Simulation summary

Q: What does r2SCAN+rVV10 + spin-orbit coupling give for S-site O in free-standing 1T-PtS$_{2}$ single layer (remark: such values missed their lab check)?
A: The charge-state transition level (0/−1) referenced to the VBM is 2.28 eV, the charge-state transition level (0/−1) under the CBM is -0.26 eV and the position of the 0/-1 defect transition level relative to E$_{vac}$ is -4.32 eV.

Task: estimate the DD-RSH-CAM result for Cu$_\text{Y}$ in cubic Y$_{2}$O$_{3}$ in Ia$\bar{3}$ (on the 8a site with 6 O neighbours at a mean 2.28 Å) (remark: less sure for a partly filled d or f shell; the host's gap may be too wide; this method missed its lab check).
Answer: charge-state transition level (+2/−1) referenced to the VBM 1.87 eV, charge-state transition level (+2/−1) under the CBM 5.21 eV, charge-state transition level (−1/−2) referenced to the VBM 5.50 eV and charge-state transition level (−1/−2) under the CBM 1.58 eV

Q: What does DD-r2SCAN give for O$_\text{C}$-P$_\text{Si}$ in 4H-SiC (in its lowest form at each charge) (remark: not checked against measurements)?
A: The charge-state transition level (+2/+1) referenced to the VBM is 1.10 eV, the pressure coefficient of the (+2/+1) transition level relative to the valence band maximum is 6 meV/GPa and the d[E$_{C}$ − ε(+2/+1)]/dP is -3 meV/GPa.

Task: estimate the DFT-HSE06 result for N on O's site in amorphous In-Ga oxide (In:Ga = 1:1) (at an O site originally bonded to Ga at 1.88 Å, Ga at 1.93 Å, In at 2.17 Å) (remark: a learned potential made the glass; not checked against measurements, and a related check on crystals missed; one site in one model).
Answer: charge-state transition level (+1/−1) referenced to the VBM 2.23 eV